First-principles data

r²SCAN+rVV10 run on adatom-reconstructed clean Ge(111)-2×2, reaction H2O(g) → OH* + H* (dissociative adsorption; OH goes to the Ge adatom and H to the Ge rest atom) at an adatom and the nearest rest atom (bare Ge and bare Ge), 1.66 nm² cell finished: length of the newly formed O-Ge bond in the product = 1.79 angstrom, length of the newly formed H-Ge bond in the product = 1.54 angstrom